Simulation summary

| formula | space group | theory | remark | result |
|---|---|---|---|---|
| Ba-Ca-Al compound BaCa<sub>2</sub>Al | P4mm, tetragonal | DFT-r2SCAN | - | bulk elastic modulus 20 GPa |
| Y-Ru-Ag compound Y<sub>3</sub>RuAg<sub>2</sub> | P4/mmm, tetragonal | DFT-r2SCAN | - | Y 4d PDOS at E<sub>F</sub> (states/eV/Y atom) 0.70; Ru 4d PDOS at E<sub>F</sub> (states/eV/Ru atom) 0.35; Ag 4d PDOS at E<sub>F</sub> (states/eV/Ag atom) 0.066 |
| sodium calcium plutonium oxide (Na<sub>2</sub>Ca<sub>3</sub>PuO<sub>6</sub>) | C2/m, monoclinic | r²SCAN shifted to the HSE06 gap | - | refractive index along the b axis at 589 nm 1.81; RI at 589 nm (vibration direction 5° from a) 1.83; refractive index approximately perpendicular to (001) at a wavelength of 589 nm 1.89 |
| Ruddlesden-Popper Ba<sub>2</sub>RuO<sub>4</sub> | - | DFT-r2SCAN | metallic, and in good metals electrons carry most of the heat | Pugh's ratio B/G 2.08; speed of longitudinal sound waves 5.38 km s⁻¹; transverse elastic wave velocity v<sub>t</sub> 2.91 km s⁻¹; average elastic wave velocity v<sub>m</sub> 3.25 km s⁻¹; T<sub>D</sub> 389 K; lower limit of lattice thermal conductivity 1.0 W m-1 K-1 |